formula, case, theory, remark, result
AlN, "Sc_Al–Zr_Al, charge -1, spin 1, about Cs symmetry, nucleus: N with 3 Al at 1.87 to 1.89 Å, 1 Sc at 2.13 Å and 1 Zr at 2.71 Å, 2.71 Å from the atom with the most spin", DD-PBE0 on HSE06 geometries, -, ¹⁴N isotropic hyperfine coupling constant -1.10 MHz; dipolar hyperfine coupling T of ¹⁴N (A∥ = A_iso + 2T) 0.64 MHz; ¹⁴N nuclear quadrupole coupling constant -1.25 MHz; Voronoi spin population of the atom 0.064 electrons
CaF₂(111) facet, "reaction Ca(OCH3)* + F* + CH3OH(g) → Ca(OCH3)2* + HF(g) at a top Ca atom (originally bonded to 7 F), in-plane supercell area: 1.52 nm2", r2SCAN+rVV10, not checked against measurements, ΔE_rxn for the ligand-uptake step 0.81 eV